Task: estimate the r²SCAN molecular dynamics result for the recoil ejection of Mg from the surface of initially bare MgO(100), with O replaced by 2 F at 5.7 per nm² (one trajectory following a 13.44 eV push of Mg directly away from the surface along its normal, 1 Mg-O and 4 Mg-F bonds holding it, 0.16 Å beneath the uppermost atom, 1.41 nm² cell at 0 K).
Answer: magnetic moment within the Mg's atomic spheres (at 53.37 fs) 0.20 μB, magnetic moment within the Mg's atomic spheres (at 68.48 fs) 0.16 μB and magnetic moment within the Mg's atomic spheres (at 82.92 fs) 0.12 μB